rhombohedral Fe₂O₃(011̄2)/orthorhombic LaFeO₃(110) | r2SCAN+rVV10 | W_sep 1.52 J m-2 | minimum atom–atom distance between film and substrate 1.91 Å | interface dipole barrier 1.21 eV
cubic Rh(100)/tetragonal GeO₂(110) | r2SCAN+rVV10 (remark: this method failed a lab check: work of separation) | W_sep 1.70 J m-2
tetragonal CdGeAs₂(110)/tetragonal CuInSe₂(110) stack | r2SCAN+rVV10 with HSE06 band edges (remark: not checked against measurements) | valence band offset (film relative to the substrate) 0.36 eV | conduction band offset (film relative to the substrate) 0.07 eV
cubic CaTe(100)/cubic BaSnO₃(100) stack | r2SCAN+rVV10 with HSE06 band edges | valence band offset (film relative to the substrate) 2.49 eV | conduction band offset (film relative to the substrate) 1.93 eV
Cu3Au(111) on RuO2(101) (rutile structure) | r2SCAN+rVV10 | W_sep 1.93 J m-2 | min(W_sep, 2γ_metal) 1.93 J m-2 | wetting angle 79 ° | equilibrium interface separation deq 1.89 Å
film of NbSi₂ on In₂AsP(001) | r²SCAN | γ_int 1.23 J m-2
orthorhombic NbB(001)/trigonal Si₃N₄(101̄0) | r2SCAN+rVV10 (remark: this method failed a lab check: work of separation) | W_sep 3.19 J m-2
Ga₀.₅Al₀.₅As/GaP₀.₅₆₂₅As₀.₄₃₇₅ heterostructure, pseudomorphic on GaAs(001) | HSE06 + SOC | conduction band offset (second layer relative to the first layer) -0.113 eV | valence band offset (first layer relative to the second layer) -0.133 eV | calculated bandgap of the first layer 1.956 eV | calculated bandgap of the second layer 1.711 eV
crystalline V₃HfN₄/a-HfO₂ interface | r²SCAN (remark: a learned potential made the glass; this method failed its lab check) | gate electrode EWF 3.820 eV
cubic InTe(100)/rhombohedral SrZrN₂(101̄4) | r2SCAN+rVV10 (remark: this method failed a lab check: work of separation) | W_sep 0.74 J m-2
Hg0.375Zn0.625S/In0.375Ga0.625P on Ge(110) | HSE06 + SOC (remark: this method failed a lab check: barrier for electrons) | conduction band offset (second layer relative to the first layer) 0.759 eV
Si(111)/TiSi(001) heterointerface with S atoms occupying Si sites, 0.49×10¹⁴ per cm² | r²SCAN (remark: an idealized interface; this method failed its lab check) | dopant-induced shift of the electron Schottky barrier -0.03 eV
Cu(111) on Pt2Si(101) (ThH2 structure) | r2SCAN+rVV10 | W_sep 2.93 J m-2 | min(W_sep, 2γ_metal) 2.93 J m-2 | wetting angle 55 ° | equilibrium interface separation deq 2.07 Å
tetragonal Ba₄Sb₂O(001)/tetragonal In₂S₃(001) stack | r2SCAN+rVV10 with HSE06 band edges | valence band offset (film relative to the substrate) 1.89 eV | conduction band offset (film relative to the substrate) 0.91 eV
film of TiSi₂ on Si(111), with Al segregation | r²SCAN | γ_int 1.28 J m-2
NiSi₂(001)/Si(001) contact | HSE06 (remark: an idealized interface; the same calculation in r2SCAN failed its lab check) | n-type Schottky barrier ΦBn 0.33 eV | p-type SBH 0.82 eV